DFT results

When holes in TlPt2S3 in P-3m1 is calculated with r²SCAN + spin-orbit coupling (remark: The undoped crystal's own electrons and holes change the coefficient by 10 μV/K or more up to 10¹⁹ per cm³ at 900 K, and the second set's often at heavier doping and lower temperature too. Those values hang on the gap, and on giving electrons and holes the same relaxation time. r2SCAN usually makes a gap too narrow. HSE06 gives these bands a gap of 1.51 eV), the thermopower at 900 K for a doping level of 1e+18 cm⁻³ is 227 μV/K, the thermopower at 900 K for a doping level of 1e+19 cm⁻³ is 531 μV/K, the thermopower at 900 K for a doping level of 1e+20 cm⁻³ is 347 μV/K and the thermopower at 900 K for a doping level of 1e+21 cm⁻³ is 155 μV/K.
When Pb3O2I2 in Pnma is calculated with r²SCAN and r²SCAN+rVV10, the ε_inf is 5.86, the ionic part of the relative permittivity is 11.9, the n is 2.42, the birefringence is 0.038, the sub-bandgap reflectance is 0.172 and the electronic polarisability is 29.4 Å³ per formula unit.
When wollastonite (CaSiO3) in P-1 is calculated with r²SCAN, the per-axis rms displacement of Ca atoms from equilibrium at 0 K is 0.047 Å, the per-axis rms displacement of Si atoms from equilibrium at 0 K is 0.041 Å and the per-axis rms displacement of O atoms from equilibrium at 0 K is 0.058 Å.
We ran r²SCAN on GaAl3N4 in Cm (remark: signs depend on the cell's orientation) and found that its piezoelectric polarisation per unit strain, e31 is 0.64 C/m2, its piezoelectric polarisation per unit strain, e32 is -0.29 C/m2, its piezoelectric polarisation per unit strain, e33 is -0.28 C/m2 and its piezoelectric polarisation per unit strain, e35 is 0.19 C/m2.
We ran r²SCAN+rVV10 on CsMgSb in P4/nmm and found that its E_f is -0.8 eV atom⁻¹.
We ran r²SCAN on AgGaCr4S8 in F-43m (at 600 K) and found that its median MFP of heat-carrying phonons is 81 nm, its median phonon group velocity (heat-carrying modes) is 2.8 km s⁻¹ and its median lifetime of the phonons responsible for heat conduction is 30 ps.
When BaNb(PO4)2 in C2/m is calculated with r²SCAN and HSE06, the strongest infrared line wavenumber is 931 cm^-1, the intensity of the strongest infrared line is 3443 km/mol, the infrared intensity sum is 12129 km/mol and the highest polar LO phonon frequency is 1186 cm^-1.
We ran r²SCAN + spin-orbit coupling on hole-type charge carriers in BiGeF5 in P1 (remark: The holes are so heavy that they may hop rather than move in bands, which the calculation assumes) and found that its peak relaxation-time-normalized power factor at 300 K is 8.6 ×10¹⁰ W/(m K² s), its peak relaxation-time-normalized power factor at 600 K is 11 ×10¹⁰ W/(m K² s) and its peak relaxation-time-normalized power factor at 900 K is 11 ×10¹⁰ W/(m K² s).
We ran r²SCAN + spin-orbit coupling on hole-type charge carriers in Ba3Si2B6O16 in P-1 (remark: The holes are so heavy that they may hop rather than move in bands, which the calculation assumes) and found that its thermopower at 600 K for a doping level of 1e+18 cm⁻³ is 814 μV/K, its thermopower at 600 K for a doping level of 1e+19 cm⁻³ is 615 μV/K, its thermopower at 600 K for a doping level of 1e+20 cm⁻³ is 417 μV/K and its thermopower at 600 K for a doping level of 1e+21 cm⁻³ is 217 μV/K.
When Al2SnO4 in Ama2 is calculated with r²SCAN, the highest polar LO phonon frequency is 994 cm^-1.
We ran r²SCAN and r²SCAN+rVV10 on MgHgSe2 in Pmn21 and found that its highest polar LO phonon frequency is 309 cm^-1.
When CuSnF6 in P-1 is calculated with r²SCAN, the per-axis rms displacement of Cu atoms from equilibrium at 0 K is 0.043 Å, the per-axis rms displacement of Sn atoms from equilibrium at 0 K is 0.035 Å and the per-axis rms displacement of F atoms from equilibrium at 0 K is 0.066 Å.